{"compound": "reaction Rh(EtCp)(cod)* → Rh(cyclo[CCH2CH2CHCHCH2CH2CH])(EtCp)* + H* on Rh(100)", "system": "cod: 1,5-cyclooctadiene", "method": "harmonic transition-state theory on optB88-vdW//rev-vdW-DF2", "remark": "the same calculation in rev-vdW-DF2 missed its lab check on barriers; an adsorbed state has a lower form, perhaps behind a barrier; the path may rise further; only an estimate, as no saddle converged; further bonds break past the saddle", "decadic logarithm of the forward rate coefficient in s⁻¹ at 200 °C": 11.1, "decadic logarithm of the forward rate coefficient in s⁻¹ at 300 °C": 11.3, "decadic logarithm of the forward rate coefficient in s⁻¹ at 400 °C": 11.5}
{"compound": "decomposition of adsorbed CCHCHCC to adsorbed CCHCHC and adsorbed atomic carbon on Al/Ru-terminated RuAl(110)", "method": "harmonic transition-state theory on rev-vdW-DF2", "remark": "this method missed its lab check on barriers", "decadic logarithm of the forward rate coefficient in s⁻¹ at 200 °C": 0.4, "decadic logarithm of the forward rate coefficient in s⁻¹ at 300 °C": 2.6, "decadic logarithm of the forward rate coefficient in s⁻¹ at 400 °C": 4.1, "300 °C reverse rate constant per site at unit coverages, log10(k/s⁻¹)": 0.5}
{"compound": "splitting of surface-bound HCHO into surface-bound CH2 and O on the molybdenum (110) surface already carrying 2.3 cyclopentadienyl ligands per square nanometer", "system": "periodic surface cell of 1.75 square nanometres", "method": "harmonic transition-state theory on r2SCAN+rVV10//rev-vdW-DF2", "remark": "the same calculation in rev-vdW-DF2 missed its lab check on clean surfaces' barriers", "decadic logarithm of the forward rate coefficient in s⁻¹ at 200 °C": 7.8, "decadic logarithm of the forward rate coefficient in s⁻¹ at 300 °C": 8.7, "decadic logarithm of the forward rate coefficient in s⁻¹ at 400 °C": 9.4, "300 °C reverse rate constant per site at unit coverages, log10(k/s⁻¹)": -7.5}
{"compound": "reaction Ru(CH2CHCHCH2)(PhEt)* → Ru(CH2CHCHCH2)* + PhEt* on Ru(0001) precovered with 10.1 H per nm²", "system": "1.59 nm² cell, PhEt: ethylbenzene", "method": "harmonic transition-state theory on r2SCAN+rVV10//rev-vdW-DF2", "remark": "the same calculation in rev-vdW-DF2 missed its lab check on clean surfaces' barriers; an adsorbate's ring lies on the surface, and has nearly left its metal; the search may have missed a lower arrangement of the layer; may be too fast, as any rise to the separated fragments isn't counted", "decadic logarithm of the forward rate coefficient in s⁻¹ at 200 °C": 11.4, "decadic logarithm of the forward rate coefficient in s⁻¹ at 300 °C": 11.8, "decadic logarithm of the forward rate coefficient in s⁻¹ at 400 °C": 12.1}
{"compound": "dissociation of adsorbed Mo(C6H6)2 into adsorbed Mo(C6H6) and C6H6 on the Si-terminated (112) surface of tetragonal MoSi2 carrying 4.8 H atoms per nm²", "system": "periodic surface cell of 1.65 square nanometres", "method": "harmonic transition-state theory on optB88-vdW//rev-vdW-DF2", "remark": "the same calculation in rev-vdW-DF2 missed its lab check on clean surfaces' barriers; the path may rise further; only an estimate, as no saddle converged; may be too fast, as any rise to the separated fragments isn't counted", "decadic logarithm of the forward rate coefficient in s⁻¹ at 200 °C": -7.4, "decadic logarithm of the forward rate coefficient in s⁻¹ at 300 °C": -4.0, "decadic logarithm of the forward rate coefficient in s⁻¹ at 400 °C": -1.5, "log10 of the probability of reaction per impinging gas molecule at 300 °C, provided the layer does not block it": -10.2}
{"compound": "the reaction cyclo[C(CH2O)CHCHCHCH]* → cyclo[C(CHO)CHCHCHCH]* + H* on Pt(111)", "method": "harmonic transition-state theory on optB88-vdW//rev-vdW-DF2", "remark": "the same calculation in rev-vdW-DF2 missed its lab check on barriers", "decadic logarithm of the forward rate coefficient in s⁻¹ at 200 °C": 10.5, "decadic logarithm of the forward rate coefficient in s⁻¹ at 300 °C": 11.0, "decadic logarithm of the forward rate coefficient in s⁻¹ at 400 °C": 11.3, "300 °C reverse rate constant per site at unit coverages, log10(k/s⁻¹)": 6.0}
{"compound": "H2O* → OH* + H* on Ir(111) already carrying 2.9 × 10¹⁴ CH2CHCH2/cm²", "system": "periodic surface cell of 1.03 square nanometres", "method": "harmonic transition-state theory on optB88-vdW//rev-vdW-DF2", "remark": "the same calculation in rev-vdW-DF2 missed its lab check on clean surfaces' barriers", "decadic logarithm of the forward rate coefficient in s⁻¹ at 200 °C": 5.1, "decadic logarithm of the forward rate coefficient in s⁻¹ at 300 °C": 6.0, "decadic logarithm of the forward rate coefficient in s⁻¹ at 400 °C": 6.7, "300 °C reverse rate constant per site at unit coverages, log10(k/s⁻¹)": 7.6}
{"compound": "bond scission in adsorbed CH3CH2CH2C yielding CH3CH2CHC* + H* on the Ni/Si termination of NiSi(010) (Miller indices for b < a < c)", "method": "harmonic transition-state theory on rev-vdW-DF2", "remark": "this method missed its lab check on barriers", "decadic logarithm of the forward rate coefficient in s⁻¹ at 200 °C": 8.0, "decadic logarithm of the forward rate coefficient in s⁻¹ at 300 °C": 8.9, "decadic logarithm of the forward rate coefficient in s⁻¹ at 400 °C": 9.5, "300 °C reverse rate constant per site at unit coverages, log10(k/s⁻¹)": 6.4}
{"compound": "reaction Cu(hfac)(vtms)* → Cu(hfac)* + vtms* on Al-terminated θ-CuAl2(001) precovered with 1.6 CH3CH(CH2)CH3 per nm²", "system": "1.83 nm² cell, hfac: hexafluoroacetylacetonate, vtms: vinyltrimethylsilane, SiC5H12", "method": "harmonic transition-state theory on r2SCAN+rVV10//rev-vdW-DF2", "remark": "the same calculation in rev-vdW-DF2 missed its lab check on clean surfaces' barriers; the layer has a lower arrangement that the search missed; the barrier may be too high, as the path starts above the reactants' lowest state; the saddle has no imaginary mode on a rigid slab; the layer rearranges into a lower form than its reference; may be too fast, as any rise to the separated fragments isn't counted", "decadic logarithm of the forward rate coefficient in s⁻¹ at 200 °C": 3.2, "decadic logarithm of the forward rate coefficient in s⁻¹ at 300 °C": 5.0, "decadic logarithm of the forward rate coefficient in s⁻¹ at 400 °C": 6.3, "log10 of the probability of reaction per impinging gas molecule at 300 °C, provided the layer does not block it": 0.0}
{"compound": "CoH(ad) + H(ad) → Co(ad) + H2(ad) on Co/Si-terminated CoSi2(110)", "method": "harmonic transition-state theory on optB88-vdW//rev-vdW-DF2", "remark": "the same calculation in rev-vdW-DF2 missed its lab check on barriers; only an estimate, as no saddle converged", "log10 of the forward rate constant in s⁻¹ at 200 °C, per site at unit coverages": 9.2, "log10 of the forward rate constant in s⁻¹ at 300 °C, per site at unit coverages": 9.9, "log10 of the forward rate constant in s⁻¹ at 400 °C, per site at unit coverages": 10.4, "300 °C reverse rate constant per site at unit coverages, log10(k/s⁻¹)": 9.7}
{"compound": "the reaction Hf(N(CH3)2)3(NH3)(Cp)* → Hf(N(CH3)2)3(Cp)* + NH3* on Hf/N-terminated HfN(100)", "method": "harmonic transition-state theory on r2SCAN+rVV10//rev-vdW-DF2", "remark": "the same calculation in rev-vdW-DF2 missed its lab check on barriers", "decadic logarithm of the forward rate coefficient in s⁻¹ at 200 °C": 11.3, "decadic logarithm of the forward rate coefficient in s⁻¹ at 300 °C": 11.6, "decadic logarithm of the forward rate coefficient in s⁻¹ at 400 °C": 11.7, "300 °C reverse rate constant per site at unit coverages, log10(k/s⁻¹)": 6.1}
{"compound": "the reaction Al(C2H5)2(dmap)* → Al(C2H5)(dmap)* + C2H5* on Al/Cu-terminated η2-CuAl(001) (axes b < c < a)", "system": "dmap: 1-dimethylamino-2-propoxide", "method": "harmonic transition-state theory on optB88-vdW//rev-vdW-DF2", "remark": "the same calculation in rev-vdW-DF2 missed its lab check on barriers; the barrier may be too low, as DFT didn't follow the whole path; the barrier may be far too high, as the path may not begin at the reactant's lowest pose", "decadic logarithm of the forward rate coefficient in s⁻¹ at 200 °C": 8.2, "decadic logarithm of the forward rate coefficient in s⁻¹ at 300 °C": 9.1, "decadic logarithm of the forward rate coefficient in s⁻¹ at 400 °C": 9.7, "300 °C reverse rate constant per site at unit coverages, log10(k/s⁻¹)": 5.4, "log10 γ at 300 °C, γ = reaction probability per gas-surface collision": 0.0}
{"compound": "the reaction Ni(tmeda)Cl2* → NiCl2* + tmeda* on Al/Ni-terminated NiAl(110) precovered with 7.3 CH3 per nm²", "system": "1.64 nm² cell, tmeda: tetramethylethylenediamine", "method": "harmonic transition-state theory on r2SCAN+rVV10//rev-vdW-DF2", "remark": "the same calculation in rev-vdW-DF2 missed its lab check on clean surfaces' barriers; DFT didn't follow the whole path; may be too fast, as any rise to the separated fragments isn't counted; may be bound too weakly, as this method favours another spin", "decadic logarithm of the forward rate coefficient in s⁻¹ at 200 °C": 6.3, "decadic logarithm of the forward rate coefficient in s⁻¹ at 300 °C": 7.5, "decadic logarithm of the forward rate coefficient in s⁻¹ at 400 °C": 8.3}
{"compound": "elementary step SiH4(ads) → SiH3(ads) + H(ads) on CsCl-structured RuSi(110) terminated by both Ru and Si, at PF3 precoverage of 3.1 nm⁻²", "system": "periodic surface cell of 0.97 square nanometres", "method": "harmonic transition-state theory on rev-vdW-DF2", "remark": "this method missed its lab check on clean surfaces' barriers", "decadic logarithm of the forward rate coefficient in s⁻¹ at 200 °C": 10.6, "decadic logarithm of the forward rate coefficient in s⁻¹ at 300 °C": 11.0, "decadic logarithm of the forward rate coefficient in s⁻¹ at 400 °C": 11.4, "300 °C reverse rate constant per site at unit coverages, log10(k/s⁻¹)": 9.3, "log10 of the probability of reaction per impinging gas molecule at 300 °C, provided the layer does not block it": 0.0}
{"compound": "reaction Zr(MeCp)* → Zr* + (MeCp)* on Al-terminated D023-ZrAl3(110)", "method": "harmonic transition-state theory on r2SCAN+rVV10//rev-vdW-DF2", "remark": "the same calculation in rev-vdW-DF2 missed its lab check on barriers", "decadic logarithm of the forward rate coefficient in s⁻¹ at 200 °C": -12.8, "decadic logarithm of the forward rate coefficient in s⁻¹ at 300 °C": -8.5, "decadic logarithm of the forward rate coefficient in s⁻¹ at 400 °C": -5.4, "300 °C reverse rate constant per site at unit coverages, log10(k/s⁻¹)": 8.8}
{"compound": "HF dissociation (HF* → F* + H*) on Mo3Si(110), Si terminated, at a F precoverage of 17.7 per nm²", "system": "periodic surface cell of 1.35 square nanometres", "method": "harmonic transition-state theory on optB88-vdW//rev-vdW-DF2", "remark": "the same calculation in rev-vdW-DF2 missed its lab check on clean surfaces' barriers; the surface itself rearranges; the barrier may be too high, as the path starts above the reactants' lowest state; the layer rearranges into a higher form than its reference, and a lower one may exist", "decadic logarithm of the forward rate coefficient in s⁻¹ at 200 °C": -9.2, "decadic logarithm of the forward rate coefficient in s⁻¹ at 300 °C": -5.7, "decadic logarithm of the forward rate coefficient in s⁻¹ at 400 °C": -3.3}
{"compound": "reaction Ni(CH2CHCH2)(Cp)* → Ni(CH2CCH2)(Cp)* + H* on Ni-terminated δ-Ni2Si(100) (axes b < a < c) precovered with 1.9 CH2CHCH2 per nm²", "system": "periodic surface cell of 1.05 square nanometres", "method": "harmonic transition-state theory on RPBE//rev-vdW-DF2", "remark": "the layer rearranges into a higher form than its reference, and a lower one may exist; an adsorbate's ring lies on the surface, and has nearly left its metal; close to its periodic image, so may depend on the cell's size; DFT didn't follow the whole path; may be too fast, as any rise to the separated fragments isn't counted; the reactant is unbound in this method, so this means little", "decadic logarithm of the forward rate coefficient in s⁻¹ at 200 °C": 0.1, "decadic logarithm of the forward rate coefficient in s⁻¹ at 300 °C": 2.4, "decadic logarithm of the forward rate coefficient in s⁻¹ at 400 °C": 4.0}
{"compound": "surface reaction Si2H6(a) → 2 SiH3(a) on Si-terminated TaSi2 (10-12) precovered with 6.5 I per square nanometre", "system": "periodic surface cell of 1.53 square nanometres", "method": "harmonic transition-state theory on optB88-vdW//rev-vdW-DF2", "remark": "the same calculation in rev-vdW-DF2 missed its lab check on clean surfaces' barriers; the surface itself rearranges; an adsorbed state may be short-lived; the layer rearranges into a higher form than its reference, and a lower one may exist; the search may have missed a lower arrangement of the layer; no saddle, and the path may rise further", "decadic logarithm of the forward rate coefficient in s⁻¹ at 200 °C": -10.4, "decadic logarithm of the forward rate coefficient in s⁻¹ at 300 °C": -7.0, "decadic logarithm of the forward rate coefficient in s⁻¹ at 400 °C": -4.6}
{"compound": "surface reaction Me-amd(ads) + H2O2(ads) → HMe-amd(ads) + OOH(ads) on Co(0001)", "system": "HMe-amd: N,N'-dimethylacetamidine, Me-amd: N,N'-dimethylacetamidinate", "method": "harmonic transition-state theory on rev-vdW-DF2", "remark": "this method missed its lab check on barriers; a reactant or product has no intact minimum", "log10 of the forward rate constant in s⁻¹ at 200 °C, per site at unit coverages": 11.7, "log10 of the forward rate constant in s⁻¹ at 300 °C, per site at unit coverages": 11.6, "log10 of the forward rate constant in s⁻¹ at 400 °C, per site at unit coverages": 11.5}
{"compound": "reaction SiCl* → Cl* + Si* on Si-terminated NiSi2(111) precovered with 15.6 Si per nm²", "system": "periodic surface cell of 1.15 square nanometres", "method": "harmonic transition-state theory on optB88-vdW//rev-vdW-DF2", "remark": "the same calculation in rev-vdW-DF2 missed its lab check on clean surfaces' barriers; the surface itself rearranges; the barrier may be too high, as the path starts above the reactants' lowest state", "decadic logarithm of the forward rate coefficient in s⁻¹ at 200 °C": 1.0, "decadic logarithm of the forward rate coefficient in s⁻¹ at 300 °C": 3.1, "decadic logarithm of the forward rate coefficient in s⁻¹ at 400 °C": 4.5, "300 °C reverse rate constant per site at unit coverages, log10(k/s⁻¹)": 4.6}